First-principles data

crystal, system, method, remark, result
pristine W(110), "reaction SiH3(NSi2H6) → SiH2(NSi2H6)* + H*, 1.13 nm² surface unit cell, gas-phase pressure of 10 Pa", transition-state theory on rev-vdW-DF2//r2SCAN+rVV10, this method missed its lab check on sticking probabilities, log10 of the reverse rate constant in s⁻¹ (250 °C) 9.6; log10 of the reaction probability per collision (250 °C) 0.0
clean (101) surface of anatase TiO2, "reaction Ti(acac)2* + Hacac(g) → Ti(acac)3* + H* (on O) at a top Ti atom (originally bonded to 5 O), 1.55 nm² surface cell", rev-vdW-DF2//r2SCAN+rVV10, not checked against measurements; a state may be metastable; crowded by its periodic images, reaction energy of the ligand's uptake -0.54 eV
AlN (aluminium nitride), K-for-Al substitution, DD-RSH-CAM, -, emission width at 300 K (electron capture at charge -1) 0.67 eV
hydrogen interstitial (H_i) in amorphous Ga-Zn oxide with Ga:Zn = 2:1, "charge state +1, H forms a hydroxyl on an O with two Ga neighbours (1.92, 1.94 Å), nearest other O 1.78 Å from H", r²SCAN, a learned potential made the glass; this method's wavenumbers just missed their lab check, harmonic O-H stretch wavenumber 3248 cm-1; O-H bond length 0.990 Å; Bader charge of H 0.63 e
gas-phase dissociative ionization e⁻ + Al(acac)2 → Al(acac) + acac⁺ (rearranged) + 2 e⁻, acac: acetylacetonato, ωB97M-V//ωB97X-D3(BJ), not checked against measurements, thermochemical threshold energy at 0 K 12.89 eV
B3-type AlN with Dy at 33.3% cation-site occupancy, "0 GPa, Al32Dy16N48 quasirandom supercell, single configuration", LDA, not checked against measurements, energy relative to the wurtzite phase 90.4 meV per formula unit
overlayer of CO on Si-terminated C49-TiSi2(021) (a < c < b setting), surface cell area 1.36 nm², optB88-vdW//rev-vdW-DF2, not checked against measurements, mean adsorption energy per adsorbate (negative if bound) (0.7 per nm²) -1.09 eV; mean adsorption energy per adsorbate (negative if bound) (2.2 per nm²) -1.12 eV; mean adsorption energy per adsorbate (negative if bound) (3.7 per nm²) -1.13 eV; mean adsorption energy per adsorbate (negative if bound) (5.9 per nm²) -1.11 eV; mean adsorption energy per adsorbate (negative if bound) (7.4 per nm²) -1.09 eV; mean adsorption energy per adsorbate (negative if bound) (9.6 per nm²) -0.92 eV
H_i near the interfaces of HfO2 with a SiO2 interlayer on Si(110), "1.7 Å into the amorphous HfO2 from interface 3, the second interface of SiO2 with HfO2, bonded to 1 O at charge +1, bonded to 2 Hf at charge -1", HSE06, one site in one model; one charge is only metastable; this method missed its lab check; includes rebonding, mass-weighted displacement ΔQ between the charge states (+1/0) 5.9 amu^½ Å